{"compound": "Al2CaPtZn(100) slab", "space_group": "I4mm", "system": "thickness t = 8.2 Å", "method": "LDA", "N(E) within ~0.2 eV of EF [states/eV per atom]": 0.609}
{"compound": "Cd2Mg2Te5Zn", "space_group": "I-4m2", "system": "neutral V_Te (next to 4 Cd), pure-element reservoirs, 50-atom supercell", "method": "r2SCAN+D3(BJ)-ATM", "remark": "doubtful: it includes the strain energy of another functional's geometry", "formation enthalpy [eV]": 2.9}